Relaxed structures from a DFT study of these cases:
- atomic P on the Si/Ti-terminated C54-TiSi2(131) surface; axes a < b < c, 1.4 P atoms/nm²
- subsurface interstitial P under the Si/Ti-terminated C54-TiSi2(131) surface; axes a < b < c, 1.4 P atoms/nm²
- inward diffusion of P at the Si/Ti-terminated C54-TiSi2(131) surface; axes a < b < c, 1.4 P atoms/nm²
- outward diffusion of P at the Si/Ti-terminated C54-TiSi2(131) surface; axes a < b < c, 1.4 P atoms/nm²
- the transition state for diffusion of P into the Si/Ti-terminated C54-TiSi2(131) surface; axes a < b < c, 1.4 P atoms/nm²

They can include metastable forms, forms that only their symmetry keeps from distorting, and reference structures, such as a clean host or a free molecule. Many lattices were held, and may come from another functional. Learned potentials proposed many of the starting structures, and made any amorphous part.

A slab (1 P, 40 Si and 20 Ti atoms), relaxed in rev-vdW-DF2 with the first 18 atoms held:
61
Lattice="8.3057 0 0 -4.139 8.8658 0 0 0 23.3" pbc="T T F"
Si -1.577 3.965 5.5
Si 1.216 3.954 5.54
Ti 3.972 3.96 5.52
Ti -2.25 8.393 5.52
Si 0.507 8.398 5.5
Si 3.299 8.387 5.54
Si 0.493 1.588 6.075
Si 3.285 1.577 6.115
Ti 6.042 1.582 6.095
Ti -0.18 6.015 6.095
Si 2.576 6.021 6.075
Si 5.368 6.01 6.115
Ti -0.194 3.316 7.821
Si 2.562 3.321 7.801
Si 5.355 3.31 7.841
Si -0.868 7.743 7.841
Ti 1.889 7.749 7.821
Si 4.646 7.754 7.801
Si 4.609 0.957 8.327
Si -1.615 5.39 8.321
Ti 1.864 0.939 8.372
Si 7.421 0.929 8.388
Si 1.201 5.364 8.38
Ti 3.948 5.373 8.356
Si 1.186 2.659 10.138
Ti 3.952 2.67 10.112
Si 6.713 2.661 10.107
Ti -2.278 7.113 10.097
Si 0.488 7.107 10.075
Si 3.266 7.1 10.124
Si 0.465 0.308 10.682
Si 3.26 0.296 10.697
Ti 6.012 0.292 10.697
Ti -0.207 4.728 10.669
Si 2.545 4.734 10.664
Si 5.344 4.729 10.684
Si 4.607 6.496 12.33
Si 2.552 2.04 12.39
Si -0.934 6.471 12.353
Ti 1.862 6.476 12.416
Ti -0.211 2.015 12.462
Si 5.362 1.991 12.492
Si -1.632 4.07 12.923
Si 1.199 4.072 13.031
Ti 3.949 4.099 12.963
Ti -2.297 8.54 13.012
Si 0.443 8.506 12.981
Si 3.274 8.506 13.081
Ti -2.316 5.824 14.608
Si 0.272 5.901 14.56
Si 3.346 5.869 14.63
Ti 3.944 1.37 14.7
Si 1.183 1.403 14.775
Si 6.588 1.403 14.788
Ti -0.22 3.512 15.219
Si 2.571 3.487 15.172
Si 5.337 3.49 15.271
Ti 1.821 7.774 15.26
Si -3.671 7.924 15.307
Si -0.971 7.914 15.344
P 1.536 5.234 16.4

A slab (1 P, 40 Si and 20 Ti atoms), relaxed in rev-vdW-DF2 with the first 18 atoms held:
61
Lattice="8.3057 0 0 -4.139 8.8658 0 0 0 23.3" pbc="T T F"
Si -1.577 3.965 5.5
Si 1.216 3.954 5.54
Ti 3.972 3.96 5.52
Ti -2.25 8.393 5.52
Si 0.507 8.398 5.5
Si 3.299 8.387 5.54
Si 0.493 1.588 6.075
Si 3.285 1.577 6.115
Ti 6.042 1.582 6.095
Ti -0.18 6.015 6.095
Si 2.576 6.021 6.075
Si 5.368 6.01 6.115
Ti -0.194 3.316 7.821
Si 2.562 3.321 7.801
Si 5.355 3.31 7.841
Si -0.868 7.743 7.841
Ti 1.889 7.749 7.821
Si 4.646 7.754 7.801
Si 4.608 0.957 8.326
Si -1.615 5.39 8.32
Ti 1.867 0.94 8.367
Si 7.421 0.932 8.386
Si 1.2 5.364 8.383
Ti 3.946 5.374 8.361
Si 1.187 2.659 10.135
Ti 3.951 2.671 10.111
Si 6.705 2.668 10.092
Ti -2.269 7.105 10.106
Si 0.485 7.102 10.097
Si 3.266 7.093 10.132
Si 0.466 0.298 10.669
Si 3.257 0.293 10.695
Ti 6.007 0.295 10.686
Ti -0.212 4.727 10.677
Si 2.546 4.741 10.662
Si 5.332 4.736 10.672
Ti -0.208 2.031 12.415
Si 2.541 2.041 12.381
Si 5.329 2.019 12.43
Si -0.883 6.444 12.441
Ti 1.873 6.458 12.439
Si 4.628 6.485 12.375
Si -1.634 4.072 12.943
Si 1.201 4.065 13.045
Ti 3.931 4.117 12.97
Ti -2.283 8.538 13.005
Si 0.457 8.511 12.973
Si 3.297 8.497 13.046
Si 6.61 1.457 14.579
Ti -2.317 5.8 14.627
Si 1.157 1.418 14.703
Ti 3.93 1.376 14.736
Si 3.289 5.829 14.739
Si 0.375 5.862 14.675
Ti -0.278 3.451 15.23
Si 2.502 3.513 15.22
Si 4.557 7.914 15.249
Si 5.262 3.509 15.285
Si -1.05 7.827 15.318
Ti 1.807 7.928 15.286
P 4.265 0.097 16.796

A slab (1 P, 40 Si and 20 Ti atoms), relaxed in rev-vdW-DF2 with the first 18 atoms held:
61
Lattice="8.3057 0 0 -4.139 8.8658 0 0 0 23.3" pbc="T T F"
Si -1.577 3.965 5.5
Si 1.216 3.954 5.54
Ti 3.972 3.96 5.52
Ti -2.25 8.393 5.52
Si 0.507 8.398 5.5
Si 3.299 8.387 5.54
Si 0.493 1.588 6.075
Si 3.285 1.577 6.115
Ti 6.042 1.582 6.095
Ti -0.18 6.015 6.095
Si 2.576 6.021 6.075
Si 5.368 6.01 6.115
Ti -0.194 3.316 7.821
Si 2.562 3.321 7.801
Si 5.355 3.31 7.841
Si -0.868 7.743 7.841
Ti 1.889 7.749 7.821
Si 4.646 7.754 7.801
Si 4.606 0.96 8.325
Si -1.615 5.387 8.319
Ti 1.864 0.939 8.381
Si 7.43 0.928 8.38
Si 1.195 5.363 8.382
Ti 3.949 5.368 8.361
Si 3.193 7.128 10.022
Ti 3.968 2.668 10.126
Si 6.733 2.658 10.108
Ti -2.279 7.113 10.101
Si 0.462 7.105 10.074
Si 1.205 2.66 10.163
Si 0.452 0.318 10.674
Si 3.253 0.304 10.705
Ti 5.998 0.298 10.686
Ti -0.2 4.723 10.731
Si 2.553 4.732 10.657
Si 5.382 4.708 10.689
Si 4.428 6.58 12.033
Si -0.799 6.528 12.344
Si 2.594 2.031 12.433
Ti 1.85 6.495 12.415
Ti -0.152 2.014 12.473
Si 5.424 2.027 12.466
Si -1.566 4.062 13.008
Ti 3.987 4.157 13.011
Si 0.477 8.571 13.029
Si 1.274 4.061 13.079
Ti -2.304 8.454 13.063
Si 3.281 8.508 13.119
P 5.326 6.029 14.061
Si 0.428 5.898 14.615
Si 6.713 1.434 14.74
Ti 4.082 1.567 14.67
Si 1.343 1.372 14.803
Si 2.984 5.78 14.779
Ti -0.094 3.435 15.253
Si 5.596 3.645 15.281
Ti 1.853 7.923 15.287
Si 2.598 3.471 15.435
Si 4.614 7.891 15.487
Si -0.833 8.278 15.511
Ti -1.695 6.023 15.966

A slab (1 P, 40 Si and 20 Ti atoms), relaxed in rev-vdW-DF2 with the first 18 atoms held:
61
Lattice="8.3057 0 0 -4.139 8.8658 0 0 0 23.3" pbc="T T F"
Si -1.577 3.965 5.5
Si 1.216 3.954 5.54
Ti 3.972 3.96 5.52
Ti -2.25 8.393 5.52
Si 0.507 8.398 5.5
Si 3.299 8.387 5.54
Si 0.493 1.588 6.075
Si 3.285 1.577 6.115
Ti 6.042 1.582 6.095
Ti -0.18 6.015 6.095
Si 2.576 6.021 6.075
Si 5.368 6.01 6.115
Ti -0.194 3.316 7.821
Si 2.562 3.321 7.801
Si 5.355 3.31 7.841
Si -0.868 7.743 7.841
Ti 1.889 7.749 7.821
Si 4.646 7.754 7.801
Si 4.591 0.97 8.303
Si -1.623 5.387 8.327
Ti 1.869 0.931 8.37
Si 7.435 0.941 8.373
Si 1.238 5.343 8.413
Ti 3.954 5.363 8.379
Si 0.365 7.172 9.916
Si 3.406 7.166 10.004
Ti 3.956 2.649 10.147
Si 1.192 2.652 10.129
Si 6.713 2.695 10.096
Ti -2.238 7.094 10.181
Ti 6.035 0.303 10.649
Si 0.502 0.303 10.692
Si 3.268 0.291 10.75
Si 5.327 4.716 10.736
Ti -0.175 4.752 10.722
Si 2.547 4.755 10.73
P 1.816 7.02 11.759
Ti -0.331 1.929 12.419
Si 2.583 1.933 12.418
Si -1.008 6.403 12.479
Si 4.655 6.384 12.55
Si 5.281 1.897 12.564
Si 1.182 3.809 12.872
Si -1.682 4.035 12.981
Ti 3.903 4.044 13.003
Ti -2.416 8.505 13.076
Si 3.227 8.417 13.345
Ti 1.507 5.966 13.918
Si 0.063 8.081 13.894
Si 1.101 1.551 14.648
Ti 3.829 1.548 14.8
Si 6.542 1.518 14.802
Ti -2.078 5.862 14.782
Si 3.726 5.799 15.091
Ti -0.286 3.665 15.179
Si 2.386 3.7 15.214
Si 5.185 3.639 15.387
Si -3.631 8.02 15.503
Ti 2.024 7.959 15.65
Si -1.266 8.247 15.981
Si 0.112 6.233 16.099

A slab (1 P, 40 Si and 20 Ti atoms), relaxed in rev-vdW-DF2 with the first 18 atoms held:
61
Lattice="8.3057 0 0 -4.139 8.8658 0 0 0 23.3" pbc="T T F"
Si -1.577 3.965 5.5
Si 1.216 3.954 5.54
Ti 3.972 3.96 5.52
Ti -2.25 8.393 5.52
Si 0.507 8.398 5.5
Si 3.299 8.387 5.54
Si 0.493 1.588 6.075
Si 3.285 1.577 6.115
Ti 6.042 1.582 6.095
Ti -0.18 6.015 6.095
Si 2.576 6.021 6.075
Si 5.368 6.01 6.115
Ti -0.194 3.316 7.821
Si 2.562 3.321 7.801
Si 5.355 3.31 7.841
Si -0.868 7.743 7.841
Ti 1.889 7.749 7.821
Si 4.646 7.754 7.801
Si 4.611 0.959 8.321
Si -1.617 5.389 8.323
Ti 1.863 0.942 8.369
Si 7.425 0.93 8.391
Si 1.203 5.358 8.368
Ti 3.949 5.373 8.362
Si 0.509 7.114 10.033
Si 1.166 2.665 10.14
Ti 3.951 2.666 10.109
Si 6.707 2.674 10.095
Ti -2.252 7.094 10.134
Si 3.278 7.095 10.125
Si 2.537 4.723 10.65
Si 0.468 0.291 10.681
Si 3.261 0.298 10.668
Ti 6.017 0.29 10.693
Si 5.324 4.721 10.684
Ti -0.229 4.768 10.715
Ti -0.226 2.009 12.437
Si 2.555 1.975 12.384
Ti 1.867 6.455 12.398
Si 4.569 6.46 12.391
Si 5.343 1.993 12.459
P -0.894 6.45 12.463
Ti 3.921 4.063 12.932
Si -1.657 4.035 12.955
Si 1.257 3.983 13.022
Ti -2.279 8.47 12.995
Si 0.466 8.51 12.959
Si 3.274 8.497 13.086
Si 0.467 5.794 14.368
Si 1.215 1.418 14.745
Ti 3.931 1.365 14.677
Ti -2.23 5.832 14.65
Si 6.59 1.422 14.752
Si 3.365 5.795 14.76
Ti -0.288 3.531 15.257
Si 2.54 3.498 15.291
Si 5.201 3.533 15.253
Ti 1.755 7.799 15.258
Si 4.573 7.942 15.275
Si -1.13 8.049 15.526
Si -0.094 6.096 16.548

A slab (1 P, 40 Si and 20 Ti atoms), relaxed in rev-vdW-DF2 with the first 18 atoms held:
61
Lattice="8.3057 0 0 -4.139 8.8658 0 0 0 23.3" pbc="T T F"
Si -1.577 3.965 5.5
Si 1.216 3.954 5.54
Ti 3.972 3.96 5.52
Ti -2.25 8.393 5.52
Si 0.507 8.398 5.5
Si 3.299 8.387 5.54
Si 0.493 1.588 6.075
Si 3.285 1.577 6.115
Ti 6.042 1.582 6.095
Ti -0.18 6.015 6.095
Si 2.576 6.021 6.075
Si 5.368 6.01 6.115
Ti -0.194 3.316 7.821
Si 2.562 3.321 7.801
Si 5.355 3.31 7.841
Si -0.868 7.743 7.841
Ti 1.889 7.749 7.821
Si 4.646 7.754 7.801
Si 4.605 0.958 8.325
Si -1.612 5.391 8.322
Ti 1.863 0.937 8.355
Si 7.428 0.926 8.368
Si 1.202 5.363 8.386
Ti 3.947 5.375 8.371
Si 6.734 2.686 10.029
Si 1.187 2.661 10.117
Ti 3.973 2.66 10.142
Ti -2.274 7.102 10.105
Si 0.493 7.1 10.1
Si 3.259 7.098 10.145
Si 0.454 0.294 10.673
Si 3.246 0.281 10.678
Ti 6.001 0.331 10.703
Ti -0.202 4.72 10.697
Si 2.555 4.727 10.674
Si 5.354 4.736 10.682
Si 2.464 2.038 12.329
Ti -0.248 2.019 12.419
P 5.325 2.012 12.404
Si 4.626 6.451 12.384
Si -0.875 6.415 12.467
Ti 1.875 6.431 12.456
Si 0.438 8.453 12.925
Ti 3.946 4.043 12.967
Si -1.625 4.067 12.969
Ti -2.277 8.513 12.96
Si 1.189 4.051 13.077
Si 3.31 8.477 13.084
Ti 3.922 1.388 14.537
Si 6.507 1.438 14.633
Si 1.245 1.378 14.729
Ti -2.28 5.79 14.682
Si 0.352 5.828 14.755
Si 3.293 5.79 14.755
Ti 1.85 7.908 15.222
Ti -0.265 3.339 15.264
Si 2.57 3.458 15.264
Si 5.238 3.474 15.347
Si -3.666 7.876 15.257
Si -0.916 7.936 15.259
Si 7.807 0.851 16.559

A slab (1 P, 40 Si and 20 Ti atoms), relaxed in rev-vdW-DF2 with the first 18 atoms held:
61
Lattice="8.3057 0 0 -4.139 8.8658 0 0 0 23.3" pbc="T T F"
Si -1.577 3.965 5.5
Si 1.216 3.954 5.54
Ti 3.972 3.96 5.52
Ti -2.25 8.393 5.52
Si 0.507 8.398 5.5
Si 3.299 8.387 5.54
Si 0.493 1.588 6.075
Si 3.285 1.577 6.115
Ti 6.042 1.582 6.095
Ti -0.18 6.015 6.095
Si 2.576 6.021 6.075
Si 5.368 6.01 6.115
Ti -0.194 3.316 7.821
Si 2.562 3.321 7.801
Si 5.355 3.31 7.841
Si -0.868 7.743 7.841
Ti 1.889 7.749 7.821
Si 4.646 7.754 7.801
Si 4.609 0.958 8.325
Si -1.613 5.388 8.321
Ti 1.867 0.941 8.365
Si 7.419 0.934 8.376
Si 1.2 5.363 8.384
Ti 3.947 5.373 8.369
Si 1.186 2.667 10.127
Ti 3.946 2.677 10.108
Si 6.709 2.662 10.088
Ti -2.269 7.104 10.1
Si 0.496 7.093 10.099
Si 3.267 7.099 10.124
Si 0.476 0.308 10.657
Si 3.271 0.295 10.685
Ti 6.014 0.295 10.691
Ti -0.223 4.724 10.69
Si 2.547 4.747 10.677
Si 5.35 4.722 10.668
Si 4.657 6.482 12.323
Ti -0.232 2.027 12.41
Si 2.547 2.048 12.357
Si -0.873 6.44 12.448
Si 5.344 2.009 12.46
Ti 1.89 6.435 12.491
Si -1.644 4.095 12.947
Si 1.157 4.044 13.037
Ti 3.932 4.106 12.994
Ti -2.271 8.527 12.985
Si 0.461 8.499 12.964
Si 3.3 8.492 13.004
Si 1.249 1.501 14.638
Ti 3.922 1.402 14.667
Si 6.593 1.381 14.704
P 3.212 5.689 14.661
Ti -2.397 5.848 14.696
Si 0.297 5.809 14.752
Si -3.66 8.154 15.133
Si 5.336 3.45 15.249
Ti 1.897 7.756 15.215
Ti -0.273 3.432 15.25
Si -0.853 7.905 15.266
Si 2.482 3.46 15.386
Si 3.953 6.529 16.649

A slab (1 P, 40 Si and 20 Ti atoms), relaxed in rev-vdW-DF2 with the first 18 atoms held:
61
Lattice="8.3057 0 0 -4.139 8.8658 0 0 0 23.3" pbc="T T F"
Si -1.577 3.965 5.5
Si 1.216 3.954 5.54
Ti 3.972 3.96 5.52
Ti -2.25 8.393 5.52
Si 0.507 8.398 5.5
Si 3.299 8.387 5.54
Si 0.493 1.588 6.075
Si 3.285 1.577 6.115
Ti 6.042 1.582 6.095
Ti -0.18 6.015 6.095
Si 2.576 6.021 6.075
Si 5.368 6.01 6.115
Ti -0.194 3.316 7.821
Si 2.562 3.321 7.801
Si 5.355 3.31 7.841
Si -0.868 7.743 7.841
Ti 1.889 7.749 7.821
Si 4.646 7.754 7.801
Si 4.606 0.953 8.33
Si -1.624 5.393 8.324
Ti 3.95 5.375 8.349
Ti 1.868 0.941 8.369
Si 7.424 0.93 8.384
Si 1.202 5.37 8.377
Si 1.184 2.655 10.131
Ti 3.949 2.659 10.125
Si 6.696 2.667 10.092
Ti -2.274 7.097 10.135
Si 0.471 7.121 10.062
Si 3.287 7.106 10.122
Ti -0.225 4.747 10.648
Si 2.581 4.731 10.626
Si 0.475 0.301 10.686
Si 3.25 0.291 10.717
Ti 6.015 0.291 10.709
Si 5.333 4.725 10.719
Ti 1.861 6.468 12.318
Ti -0.249 2.001 12.447
Si 2.546 2.035 12.437
Si 4.613 6.45 12.446
Si -0.875 6.452 12.441
Si 5.345 2.027 12.481
Si 1.115 4.03 12.736
Si -1.626 4.118 12.946
Ti -2.285 8.515 13.034
Si 0.462 8.48 12.994
Si 3.271 8.469 13.036
Ti 3.898 4.106 13.078
P 1.653 5.31 14.52
Ti 3.964 1.416 14.684
Si 6.652 1.354 14.742
Si 1.244 1.457 14.724
Ti -2.231 5.832 14.729
Si 5.366 3.486 15.204
Ti -0.19 3.581 15.179
Ti 1.85 7.696 15.218
Si 4.543 7.921 15.162
Si -0.858 7.956 15.295
Si 3.716 5.682 15.736
Si 2.522 3.325 15.751
Si 0.065 5.98 16.156

A slab (1 P, 40 Si and 20 Ti atoms), relaxed in rev-vdW-DF2 with the first 18 atoms held:
61
Lattice="8.3057 0 0 -4.139 8.8658 0 0 0 23.3" pbc="T T F"
Si -1.577 3.965 5.5
Si 1.216 3.954 5.54
Ti 3.972 3.96 5.52
Ti -2.25 8.393 5.52
Si 0.507 8.398 5.5
Si 3.299 8.387 5.54
Si 0.493 1.588 6.075
Si 3.285 1.577 6.115
Ti 6.042 1.582 6.095
Ti -0.18 6.015 6.095
Si 2.576 6.021 6.075
Si 5.368 6.01 6.115
Ti -0.194 3.316 7.821
Si 2.562 3.321 7.801
Si 5.355 3.31 7.841
Si -0.868 7.743 7.841
Ti 1.889 7.749 7.821
Si 4.646 7.754 7.801
Si 4.61 0.955 8.327
Si -1.616 5.391 8.314
Ti 1.867 0.942 8.366
Si 7.424 0.929 8.376
Si 1.2 5.365 8.384
Ti 3.947 5.375 8.362
Si 1.195 2.669 10.135
Ti 3.943 2.671 10.101
Si 6.709 2.661 10.094
Ti -2.272 7.104 10.1
Si 0.49 7.101 10.095
Si 3.268 7.099 10.13
Si 0.471 0.315 10.655
Si 3.263 0.296 10.689
Ti 6.012 0.295 10.691
Ti -0.216 4.73 10.668
Si 2.559 4.74 10.692
Si 5.344 4.721 10.655
Si 4.667 6.477 12.303
Si 2.547 2.05 12.373
Si -0.876 6.441 12.437
Ti -0.215 2.019 12.454
Si 5.328 2.013 12.455
Ti 1.877 6.449 12.475
Si -1.634 4.095 12.881
Si 1.177 4.068 13.024
Ti -2.284 8.517 12.966
Si 0.45 8.505 12.954
Si 3.305 8.488 12.984
Ti 3.919 4.129 13.115
Ti -2.38 5.807 14.647
Si 1.196 1.306 14.738
Ti 3.911 1.369 14.651
P 3.342 6.023 14.671
Si 6.667 1.282 14.785
Si 0.289 5.823 14.774
Si 5.537 3.347 15.112
Ti -0.265 3.406 15.131
Si 2.244 3.356 15.221
Ti 1.809 7.797 15.2
Si -3.679 7.928 15.342
Si -0.953 7.897 15.261
Si 3.905 4.542 16.399

A slab (1 P, 40 Si and 20 Ti atoms), relaxed in rev-vdW-DF2 with the first 18 atoms held:
61
Lattice="8.3057 0 0 -4.139 8.8658 0 0 0 23.3" pbc="T T F"
Si -1.577 3.965 5.5
Si 1.216 3.954 5.54
Ti 3.972 3.96 5.52
Ti -2.25 8.393 5.52
Si 0.507 8.398 5.5
Si 3.299 8.387 5.54
Si 0.493 1.588 6.075
Si 3.285 1.577 6.115
Ti 6.042 1.582 6.095
Ti -0.18 6.015 6.095
Si 2.576 6.021 6.075
Si 5.368 6.01 6.115
Ti -0.194 3.316 7.821
Si 2.562 3.321 7.801
Si 5.355 3.31 7.841
Si -0.868 7.743 7.841
Ti 1.889 7.749 7.821
Si 4.646 7.754 7.801
Si 4.607 0.963 8.327
Si -1.611 5.382 8.32
Ti 1.862 0.939 8.381
Si 7.426 0.931 8.381
Si 1.198 5.358 8.386
Ti 3.951 5.367 8.361
Si 3.171 7.147 9.983
Ti 3.98 2.666 10.145
Si 6.743 2.657 10.133
Ti -2.283 7.115 10.083
Si 0.47 7.099 10.06
Si 1.218 2.656 10.169
Si 0.446 0.331 10.671
Si 3.262 0.298 10.696
Ti 5.995 0.306 10.701
Si 2.568 4.726 10.672
Si 5.406 4.702 10.688
Ti -0.183 4.713 10.756
Si 4.372 6.569 11.954
Si -0.791 6.541 12.292
Si 2.619 2.028 12.441
Ti -0.156 2.006 12.512
Si 5.409 2.027 12.529
Ti 1.855 6.45 12.46
Ti -2.308 8.463 12.976
Si 0.494 8.515 13.011
Si 1.298 4.028 13.106
Si -1.551 4.092 13.142
Ti 4.03 4.163 13.074
Si 3.276 8.487 13.099
P -2.818 6.162 13.838
Ti 4.014 1.343 14.703
Si 0.463 5.816 14.75
Si 1.317 1.301 14.782
Si 6.681 1.371 14.778
Si 3.083 5.722 14.868
Ti -0.113 3.362 15.292
Ti 1.888 7.847 15.279
Si 2.64 3.365 15.388
Si -3.595 7.841 15.444
Si -0.817 7.937 15.46
Si 5.389 3.294 15.564
Ti -1.866 5.55 15.791

A slab (1 P, 40 Si and 20 Ti atoms), relaxed in rev-vdW-DF2 with the first 18 atoms held:
61
Lattice="8.3057 0 0 -4.139 8.8658 0 0 0 23.3" pbc="T T F"
Si -1.577 3.965 5.5
Si 1.216 3.954 5.54
Ti 3.972 3.96 5.52
Ti -2.25 8.393 5.52
Si 0.507 8.398 5.5
Si 3.299 8.387 5.54
Si 0.493 1.588 6.075
Si 3.285 1.577 6.115
Ti 6.042 1.582 6.095
Ti -0.18 6.015 6.095
Si 2.576 6.021 6.075
Si 5.368 6.01 6.115
Ti -0.194 3.316 7.821
Si 2.562 3.321 7.801
Si 5.355 3.31 7.841
Si -0.868 7.743 7.841
Ti 1.889 7.749 7.821
Si 4.646 7.754 7.801
Si 4.609 0.957 8.328
Si -1.614 5.387 8.321
Ti 1.865 0.94 8.368
Si 7.42 0.931 8.386
Si 1.203 5.363 8.383
Ti 3.946 5.373 8.36
Si 1.185 2.661 10.136
Ti 3.95 2.672 10.11
Si 6.711 2.661 10.102
Ti -2.274 7.11 10.096
Si 0.49 7.104 10.082
Si 3.26 7.1 10.123
Si 0.467 0.307 10.674
Si 3.261 0.298 10.702
Ti 6.011 0.295 10.696
Ti -0.213 4.726 10.67
Si 2.542 4.735 10.678
Si 5.347 4.725 10.676
Si 4.632 6.501 12.304
Ti -0.219 2.018 12.445
Si 2.544 2.052 12.383
Si -0.915 6.458 12.377
Si 5.351 1.992 12.487
Ti 1.892 6.451 12.464
Si -1.64 4.072 12.927
Ti 3.939 4.119 12.983
Ti -2.285 8.537 12.994
Si 0.451 8.487 12.979
Si 3.291 8.51 13.047
Si 1.179 4.061 13.051
Ti -2.374 5.812 14.609
Si 0.231 5.866 14.634
Si 1.191 1.409 14.733
Ti 3.928 1.363 14.683
P 3.329 5.8 14.692
Si 6.585 1.376 14.781
Ti -0.236 3.475 15.232
Ti 1.877 7.71 15.225
Si 2.546 3.437 15.262
Si 5.364 3.44 15.27
Si -3.66 7.95 15.269
Si -0.974 7.898 15.33
Si 1.593 5.298 16.531

A slab (1 P, 40 Si and 20 Ti atoms), relaxed in rev-vdW-DF2 with the first 18 atoms held:
61
Lattice="8.3057 0 0 -4.139 8.8658 0 0 0 23.3" pbc="T T F"
Si -1.577 3.965 5.5
Si 1.216 3.954 5.54
Ti 3.972 3.96 5.52
Ti -2.25 8.393 5.52
Si 0.507 8.398 5.5
Si 3.299 8.387 5.54
Si 0.493 1.588 6.075
Si 3.285 1.577 6.115
Ti 6.042 1.582 6.095
Ti -0.18 6.015 6.095
Si 2.576 6.021 6.075
Si 5.368 6.01 6.115
Ti -0.194 3.316 7.821
Si 2.562 3.321 7.801
Si 5.355 3.31 7.841
Si -0.868 7.743 7.841
Ti 1.889 7.749 7.821
Si 4.646 7.754 7.801
Si 4.606 0.96 8.325
Si -1.615 5.388 8.319
Ti 1.865 0.939 8.381
Si 7.431 0.928 8.38
Si 1.195 5.364 8.382
Ti 3.949 5.369 8.361
Si 3.199 7.126 10.029
Ti 3.966 2.669 10.123
Si 6.732 2.657 10.105
Ti -2.279 7.111 10.105
Si 0.462 7.106 10.075
Si 1.203 2.66 10.163
Si 0.453 0.314 10.675
Si 3.252 0.306 10.705
Ti 5.999 0.297 10.687
Ti -0.202 4.725 10.725
Si 2.552 4.734 10.656
Si 5.38 4.707 10.693
Si 4.438 6.575 12.047
Si 2.592 2.032 12.428
Si -0.798 6.527 12.35
Ti 1.849 6.499 12.409
Ti -0.152 2.013 12.466
Si 5.427 2.031 12.458
Si -1.557 4.062 12.988
Ti 3.983 4.157 13.013
Si 0.473 8.58 13.029
Si 1.269 4.062 13.072
Ti -2.304 8.456 13.079
Si 3.281 8.507 13.127
P 5.276 6.03 14.116
Si 0.42 5.896 14.59
Si 6.71 1.438 14.728
Ti 4.085 1.601 14.661
Si 1.34 1.39 14.798
Si 2.956 5.788 14.779
Si 5.613 3.699 15.237
Ti -0.101 3.439 15.251
Ti 1.827 7.932 15.288
Si 2.583 3.483 15.455
Si 4.586 7.897 15.504
Si -0.842 8.329 15.516
Ti -1.66 6.073 15.964

A slab (1 P, 40 Si and 20 Ti atoms), relaxed in rev-vdW-DF2 with the first 18 atoms held:
61
Lattice="8.3057 0 0 -4.139 8.8658 0 0 0 23.3" pbc="T T F"
Si -1.577 3.965 5.5
Si 1.216 3.954 5.54
Ti 3.972 3.96 5.52
Ti -2.25 8.393 5.52
Si 0.507 8.398 5.5
Si 3.299 8.387 5.54
Si 0.493 1.588 6.075
Si 3.285 1.577 6.115
Ti 6.042 1.582 6.095
Ti -0.18 6.015 6.095
Si 2.576 6.021 6.075
Si 5.368 6.01 6.115
Ti -0.194 3.316 7.821
Si 2.562 3.321 7.801
Si 5.355 3.31 7.841
Si -0.868 7.743 7.841
Ti 1.889 7.749 7.821
Si 4.646 7.754 7.801
Si 4.602 0.958 8.323
Si -1.621 5.394 8.325
Ti 1.865 0.94 8.371
Si 7.435 0.923 8.368
Si 1.206 5.362 8.365
Ti 3.95 5.376 8.367
Si 0.481 7.113 10.033
Si 1.221 2.65 10.146
Ti 3.967 2.66 10.139
Si 6.723 2.65 10.063
Ti -2.309 7.105 10.128
Si 3.234 7.118 10.089
Ti -0.19 4.711 10.643
Si 0.458 0.307 10.671
Si 3.249 0.286 10.733
Ti 5.991 0.29 10.712
Si 2.565 4.746 10.658
Si 5.385 4.694 10.79
Si 4.419 6.518 12.245
Si -0.874 6.561 12.169
Ti -0.155 2.01 12.422
Si 2.591 2.077 12.391
Si 5.418 2.08 12.436
Ti 1.811 6.535 12.38
Si -1.48 4.132 12.903
Si 1.138 4.114 12.919
Ti -2.321 8.465 13.11
Si 3.216 8.532 13.061
Si 0.394 8.582 13.106
Ti 3.947 4.171 13.186
P 5.181 6.257 14.502
Ti -0.626 6.134 14.572
Si 6.732 1.515 14.671
Si 1.532 1.575 14.678
Ti 4.167 1.813 14.676
Si 1.835 5.433 14.844
Si 5.83 4.069 15.121
Ti 0.005 3.485 15.248
Ti 1.763 7.96 15.269
Si -0.765 8.458 15.445
Si 4.261 8.569 15.398
Si 2.597 3.391 15.908
Si 3.696 6.38 16.283

A slab (1 P, 40 Si and 20 Ti atoms), relaxed in rev-vdW-DF2 with the first 18 atoms held:
61
Lattice="8.3057 0 0 -4.139 8.8658 0 0 0 23.3" pbc="T T F"
Si -1.577 3.965 5.5
Si 1.216 3.954 5.54
Ti 3.972 3.96 5.52
Ti -2.25 8.393 5.52
Si 0.507 8.398 5.5
Si 3.299 8.387 5.54
Si 0.493 1.588 6.075
Si 3.285 1.577 6.115
Ti 6.042 1.582 6.095
Ti -0.18 6.015 6.095
Si 2.576 6.021 6.075
Si 5.368 6.01 6.115
Ti -0.194 3.316 7.821
Si 2.562 3.321 7.801
Si 5.355 3.31 7.841
Si -0.868 7.743 7.841
Ti 1.889 7.749 7.821
Si 4.646 7.754 7.801
Si 7.356 0.963 8.205
Ti 1.853 0.946 8.337
Si 4.619 0.981 8.261
Si -1.608 5.383 8.338
Si 1.215 5.353 8.403
Ti 3.959 5.371 8.41
Si 6.73 2.644 10.113
Si 1.255 2.662 10.145
Ti -2.288 7.129 10.093
Ti 4.012 2.649 10.183
Si 0.519 7.025 10.168
Si 3.272 7.027 10.224
Si 0.167 0.403 10.264
Si 3.414 0.264 10.42
Ti 5.998 0.244 10.773
Ti -0.178 4.686 10.771
Si 2.59 4.682 10.755
Si 5.396 4.736 10.781
P -2.542 8.774 11.858
Ti -0.098 1.859 12.496
Ti 1.963 6.393 12.541
Si 5.429 1.928 12.586
Si -0.759 6.366 12.634
Si 4.735 6.429 12.596
Si 2.647 1.883 12.65
Si -1.562 3.98 13.026
Ti 3.998 4.011 13.027
Si 1.267 3.937 13.141
Si 0.566 8.436 13.149
Si 3.411 8.386 13.423
Ti -2.091 8.331 14.017
Ti -2.171 5.704 14.832
Si 0.515 5.798 14.782
Ti 3.985 1.288 14.889
Si 6.65 1.385 14.86
Si 3.406 5.683 14.865
Si 1.174 1.505 15.081
Si 5.246 3.432 15.396
Ti -0.288 3.462 15.378
Si 2.63 3.473 15.401
Ti 1.942 7.802 15.457
Si 4.44 7.693 15.77
Si -0.52 7.686 15.921
